DFT results

1. SrCa2SnS4 (Pmn21), start: r²SCAN: GW (G0W0@r²SCAN) calculated energy gap 1.39 eV